DFT results

YAgSeS (P21) by r²SCAN -> bandgap pressure coefficient α_P -11.0 meV/GPa, calculated band gap volume deformation potential 0.71 eV, calculated V(∂E_g^dir/∂V) 0.71 eV, bulk modulus B 64.4 GPa